Within r2SCAN+rVV10, a sheet of NbWS2Te2 (Cm) (2 layers) is found to have a density of states within about 0.2 eV of the Fermi level of 0.586 states/eV per atom.